When the (110) surface of CrRh4 (space group I4/m) (8.4 Å film) is calculated with BLYP (remark: doubtful: it includes the strain energy of another functional's geometry), the E<sub>surf</sub> is 1.92 J/m2.
We ran PET-OMat-S (machine-learned potential) on Na4C4PN3 (space group Fmm2) and found that its heat of formation is -0.02 eV per atom.
When the (0 0 1) face of perovskite O<sub>3</sub>RuY (slab thickness = 5.1 Å) is calculated with r²SCAN, the ionization potential (IP) is 4.98 eV.
When a nitrogen atom occupying an oxygen lattice site (N<sub>O</sub>) in Li<sub>8</sub>O<sub>6</sub>Pt (space group R-3) (doped with 16.7% nitrogen) is calculated with HSE, the calculated maximum gap around the Fermi energy is 2.037 eV, the calculated energy gap between occupied and unoccupied states is 2.037 eV, the total spin moment m<sub>s</sub> of the cell is 1 μ_B and the maximum site-projected spin moment is 0.642 μ_B.
We ran r²SCAN on a germanium atom occupying a gallium lattice site (Ge<sub>Ga</sub>) (site 4 of 9) in Ga<sub>9</sub>Ir<sub>2</sub> (space group Pc) (1/36 substitution) and found that its energy of substitution is 0.38 eV.
When a neutral vacant ytterbium site (Va<sub>Yb</sub>) in As<sub>2</sub>YbZn<sub>2</sub> (space group P-3m1) (supercell of 30 atoms) is calculated with r²SCAN (remark: doubtful), the density of states N(E) averaged over approximately E<sub>F</sub> ± 0.4 eV is 2.474 states/eV per atom.
When the (10-10) face of Al<sub>3</sub>CoNi<sub>2</sub>Zr<sub>3</sub> (space group P-62m) (slab thickness = 17.6 Å) is calculated with HSE, the calculated bandgap energy is 0.00 eV.
We ran r²SCAN+rVV10 on H<sub>5</sub>NiSr<sub>2</sub> (space group I4mm) and found that its atomic volume is 12.7 Å³/atom.
When Ir substituting for Rh in Sr3ScRhO6 (space group R-3c) (1 in 4) is calculated with PBEsol+DMFT, the largest long-lived d-shell local moment in the paramagnetic state is 0.006 μ_B and the largest equal-time local magnetic moment of any d shell is 1.055 μ_B.
We ran HSE on an antimony atom occupying a germanium lattice site (Sb<sub>Ge</sub>) in Cu<sub>2</sub>GeHgSe<sub>3</sub>Te (space group Cm) (1/4 substitution) and found that its density of states N(E) averaged over approximately E<sub>F</sub> ± 0.4 eV is 0.093 states/eV per atom.
We ran mBEEF on the (001) surface of KLiCu2Cl4 (space group I222) (4.0 Å film) (remark: doubtful: the result may owe much to the strain of another method's geometry) and found that its calculated bandgap energy is 3.13 eV.
We ran r²SCAN on Mg2LaSnGe (space group I4mm) and found that its lowest Γ-point phonon frequency excluding acoustic modes (imaginary reported as negative) is 76.83 1/cm.
When Al<sub>3</sub>As<sub>4</sub>In<sub>2</sub>P (space group R3m) is calculated with DD-r²SCANH, the calculated maximum gap around the Fermi energy is 1.613 eV and the calculated energy gap between occupied and unoccupied states is 1.613 eV.
When a neutral vacant fluorine site (Va<sub>F</sub>) (site 2 of 3) in BaF<sub>5</sub>Ti (space group C2/c) (supercell of 42 atoms) is calculated with r²SCAN+D3(BJ), the total spin moment m<sub>s</sub> of the cell is 7 μ_B and the maximum site-projected spin moment is 1.215 μ_B.
When the (001) surface of B20 PtAl (space group P213) (9.7 Å film) is calculated with r²SCAN+rVV10, the E<sub>vac</sub> − E<sub>F</sub> is 4.61 eV.
We ran PET-OMat-S+D3(BJ) (machine-learned potential) on HgI<sub>4</sub>In<sub>2</sub>Pb (space group C2/m) and found that its heat of formation is -0.68 eV per atom.
We ran PET-OMat-S (machine-learned potential) on Si<sub>4</sub>Y<sub>3</sub>Zn<sub>2</sub> (space group C2/m) and found that its lowest Γ-point phonon frequency excluding acoustic modes (imaginary reported as negative) is 82.00 1/cm.
When a germanium atom occupying a tantalum lattice site (Ge<sub>Ta</sub>) in Ba<sub>4</sub>O<sub>9</sub>Ta<sub>2</sub> (space group P6<sub>3</sub>/m) (1/4 substitution) is calculated with r²SCAN+D3(BJ), the total spin moment m<sub>s</sub> of the cell is 1 μ_B and the maximum site-projected spin moment is 0.230 μ_B.
We ran r²SCAN on Mg2Co2Si (space group P4/mbm) and found that its unit-cell parameter a is 5.755 angstrom, its lattice constant c is 4.224 angstrom, its density is 4.619 g/cm³, its mean nearest-neighbour (NN) spacing is 2.381 angstrom and its avg. distance from Co to its 3 NNs is 2.240 angstrom.
We ran PET-OMat-S (machine-learned potential) on TiTaW2 (space group Imm2) and found that its lowest Γ-point phonon frequency excluding acoustic modes (imaginary reported as negative) is 117.8 1/cm.
We ran HSE on a cobalt atom occupying a ruthenium lattice site (Co<sub>Ru</sub>) in CMgNi<sub>2</sub>Ru (space group P4/mmm) (1/6 substitution) and found that its energy of substitution is 0.91 eV.
When Se substituting for Te in Y6FeTe2 (space group P-62m) (1 in 6) is calculated with r²SCAN, the density of states N(E) averaged over approximately E<sub>F</sub> ± 0.4 eV is 0.825 states/eV per atom, the spin polarization near E<sub>F</sub> is 5.74 % and the maximum site-projected spin moment is 2.602 μ_B.
When N<sub>6</sub>ScY<sub>5</sub> (space group C2/m) is calculated with GLLB-SC, the hole effective mass (harmonic mean over directions) is 0.446 m0.
When Ta substituting for Cu in L12 PdCu3 (space group Pm-3m) (1 in 24) is calculated with HSE (remark: doubtful: it includes the strain energy of another functional's geometry), the energy of substitution is -0.12 eV.